formula  symmetry  system  theory  ¹³C Fermi contact term a [MHz]  b(¹³C) (where A∥ = a + 2b) [MHz]  net spin within the atom's Voronoi cell [electrons]
4H-SiC  P63mc  Ga on Si's site next to interstitial O, 4H polytype, charge 0, spin 1/2, on the quasi-cubic site of Si, about Cs symmetry, nucleus: C with 4 Si at 1.86 to 1.90 Å, 2.83 Å from the atom with the most spin, mean of 2 alike  DD-PBE0 on HSE06 geometries  20.0  3.89  0.036